DFT results

Formula; Symmetry; Case; Functional; Remark; Result
Ga4AlSb3As2; Imm2; -; evGW@r²SCAN; -; calculated band gap 1.22 eV
Ga2BAs3; I-4m2; under biaxial strain of +3% in the (001) plane; PET-MAD-S 1.6+D3(BJ) (machine-learned potential); -; volume 19.9 Å³/atom
Ba2SrIn2AsP3; Cm; -; SevenNet-0 (machine-learned potential); -; volume 29.0 Å³/atom
MnFe2Ga3; Cmmm; -; HSE03; -; magnetic moment 1.48 μB/atom
MgRh2Al; P4/mmm; -; LDA; -; volume 13.5 Å³/atom
Ag2CaSnSe4; I-42m; -; r2SCAN; -; "density 4.887 g/cm³; mean distance to the nearest neighbour 2.615 Å; lattice constant a 6.416 Å; lattice constant c 11.40 Å; mean distance from the Ca site to its 4 nearest neighbours 2.879 Å"
Ta2V2GeSi; P4mm; -; PBEsol; -; formation energy -0.52 eV/atom
SrCaFe4Ge4; Cmmm; -; r²SCAN+rVV10; -; calculated band gap 0.00 eV
SrB2PtO6; R-3; at 4 GPa; r2SCAN; -; calculated smallest direct gap 2.955 eV
Cd4ZnSeTe4; I-4m2; under biaxial strain of -0.75% in the (001) plane; HSE06; -; "calculated smallest direct gap 1.460 eV; energy relative to the unstrained cell 0.546 meV/atom; mean in-plane stress, positive in tension -0.357 GPa"
InAuNiSn; P3m1; under biaxial strain of +0.75% in the (11-20) plane; PBEsol+DMFT; -; calculated band gap 0.00 eV
HfPtSi; F-43m; -; r2SCAN; -; "lattice constant a 6.063 Å; density 11.97 g/cm³; mean distance to the nearest neighbour 2.625 Å; shortest distance from Si to its first shell of neighbours 2.625 Å; longest distance from Si to its first shell of neighbours 2.625 Å"
AuGeP2; I-42d; -; r2SCAN; -; density of states within about 0.2 eV of the Fermi level 0.480 states/eV per atom
K4IBrCl2F4; Amm2; -; rVV10; -; calculated smallest direct gap 1.977 eV
LaGaAl; C2/m; -; MACE-MPA-0 (machine-learned potential); -; "shear modulus (Hill average) 31.19 GPa; Young's modulus (Hill average) 79.46 GPa; Poisson's ratio (Hill average) 0.274; longitudinal speed of sound in a polycrystal 4.250 km/s; transverse speed of sound in a polycrystal 2.373 km/s; elastic Debye temperature 274.4 K"
W7Ge; Pm-3; -; HSE06; doubtful: it includes the strain energy of another functional's geometry; formation energy 0.19 eV/atom
zinc silicate (Zn2SiO4); Cmc21; -; r2SCAN; -; "hole mass (harmonic mean over directions) 1.114 m_e; highest zone-centre vibration of the computed cell 827.1 cm⁻¹"
SrSnSe2; Cm; -; r2SCAN; -; hole mass (harmonic mean over directions) 0.155 m_e
Ti4AlC2S; P-6m2; -; PBEsol+DMFT; -; "largest lasting moment of a d shell in the paramagnet 0.011 μB; largest instantaneous moment of a d shell 1.558 μB; mass enhancement of the quasiparticles 1.142"
CsRbCdZnF6; F-43m; -; GAM; -; "transverse speed of sound in a polycrystal 2.371 km/s; elastic Debye temperature 306.6 K"
LaCuAl2Ga; I4mm; under biaxial strain of -3% in the (001) plane; LDA; -; "density of states within about 0.2 eV of the Fermi level 0.241 states/eV per atom; energy relative to the unstrained cell 14.90 meV/atom; mean in-plane stress, positive in tension -4.335 GPa"
Ag4CaAs2; R-3m; -; r2SCAN; -; calculated band gap 0.00 eV
ScAg2InO4; P-3m1; -; PET-OMAD-S+D3(BJ) (machine-learned potential); -; "elastic constant C44 2.96 GPa; Poisson's ratio (Hill average) 0.411"
Ba2O2Te; C2/m; -; r2SCAN; -; formation energy -2.00 eV/atom
MnSnF6; Fm-3m; -; r2SCAN; "not the ground state; doubtful: two programs disagree under PBEsol; without LO-TO splitting"; highest zone-center phonon 609 cm-1
BaAg2Ga2; I4/mmm; -; PBEsol+D3(BJ); -; density of states within about 0.2 eV of the Fermi level 0.602 states/eV per atom
Y2Sc2GaN5; Immm; -; r2SCAN; -; formation energy -1.60 eV/atom
Rb2PdCl3Br; Amm2; -; evGW@r²SCAN; -; calculated band gap 5.28 eV
NiAuAg2; R3m; -; OFR2; -; "density of states within about 0.2 eV of the Fermi level 0.648 states/eV per atom; mean Fermi velocity 4.898 10⁵ m/s; spin polarisation near the Fermi level -39.77 %; largest spin moment on one atom 0.370 μB"
K2TaBiO6; Fm-3m; -; SevenNet-l3i5+D3(BJ) (machine-learned potential); without LO-TO splitting; highest zone-center phonon 837 cm-1
niobium monoselenide (NbSe); P-6m2; -; HSE06; -; lowest optical phonon at the zone centre (negative if imaginary) 271.1 cm⁻¹
MoPt2; Immm; -; vdW-DF-cx; -; lowest optical phonon at the zone centre (negative if imaginary) 112.8 cm⁻¹